{"compound": "Heusler Co2MnGa", "space_group": "Fm-3m", "system": "+2% biaxial strain in the (111) plane", "method": "vdW-DF-cx", "density of states within about 0.2 eV of the Fermi level [states/eV per atom]": 0.633, "mean Fermi velocity [10⁵ m/s]": 1.829, "spin polarisation near the Fermi level [%]": 66.62, "largest spin moment on one atom [μB]": 2.754, "measured": "unstrained Co2MnGa (L21, Fm-3m): ordered moment = 3 μB (for Mn)"}